Calculated properties

crystal, symmetry, system, theory, result
Bi4Se7S, Cm, -, r²SCAN+D3(BJ), theoretical VBM–CBM gap 0.98 eV
Zn2Au2Ni, -, "(001)-oriented film, ≈11-Å-thick layer with the outermost Zn substituted by Li, indices in the ordered crystal's lattice basis", GGA-PBEsol, DOS near E_F (about ±0.2 eV) 0.409 states/eV per atom